Computed values

With r2SCAN+rVV10, we obtain for an N atom (bonded to O of the surface) of reacted NF3 (split into NO (with O from the slab, with no bond to the surface) and 3 × F (on Ti)) on clean (101) face of TiO₂ in the anatase structure (coverage = 0.86/nm2) (remark: other products may be lower) a distance from adsorbate N to the bonded surface O atom of 1.08 Å and a vertical distance above the highest heavy atom of the adsorbate-free surface of 2.0 Å.
Calculations on Mg on the In site complexed with N on the O site in bixbyite indium(III) oxide (charge state +2, C1 symmetry) with PBEsol at r2SCAN's lattice yield a N-O bond distance at the defect site of 1.262 Å and an average Mg–O bond length over 3 bonds to the defect Mg of 2.018 Å.
With r2SCAN, we obtain for Hf on the La site complexed with N on the O site in hexagonal lanthana (q = +3, 4-coordinate O site, point group C1) a N-O bond distance at the defect site of 1.368 Å and a total spin magnetic moment of 1 μB.
Calculations on an N atom (bonded to O of the surface) of reacted NF3 (split into NO (with O from the slab, with no bond to the surface) and 3 × F (on Cu)) on pristine Cu₂O (111) facet (coverage = 0.81/nm2) with r2SCAN+rVV10 (remark: another termination may be more stable; the surface is metastable, as it has a lower form; includes a rearrangement of the slab; other products may be lower) yield a distance from adsorbate N to the bonded surface O atom of 1.09 Å and a vertical distance above the highest heavy atom of the adsorbate-free surface of 1.5 Å.
With RPBE at r2SCAN's lattice, we obtain for Ge on the Zr site complexed with N on the O site in m-zirconium dioxide (q = +1, 3-coordinate O site, point group C1) a N-O bond distance at the defect site of 1.494 Å.
With PBEsol at r2SCAN's lattice, we obtain for N on the O site in monoclinic gallium(III) oxide (q = +1, 3-coordinate O site, point group Cs) a N-O bond distance at the defect site of 1.530 Å.
Calculations on Al on the Zr site complexed with N on the O site in ordered Hf₀.₅Zr₀.₅O₂ (Pc, No. 7) (polar o-phase, alternating Hf/Zr (001) layers, q = +1, 3-coordinate O site, defect point group C1) with PBEsol at r2SCAN's lattice yield a N-O bond distance at the defect site of 1.408 Å and an average Al–O bond length over 2 bonds to the defect Al of 1.848 Å.